Computed values

Crystal	Case	Theory	Remark	ΔE_IS vs. the neutral site and an isolated H atom [eV]	E_TS vs. neutral site + free H atom [eV]	E_FS relative to neutral site + free H atom [eV]
vacant O site near the amorphous SiO2/monolayer MoS2 interface	8.0 Å into the amorphous SiO2 from interface 1, total charge 0, reaction: Si-Si + a free H atom → Si• + H-Si, or a bridge of H	HSE06+D3(BJ)	one path at one site in one model; may include a change elsewhere in the stack; not checked against measurements	0.05	0.09	-1.52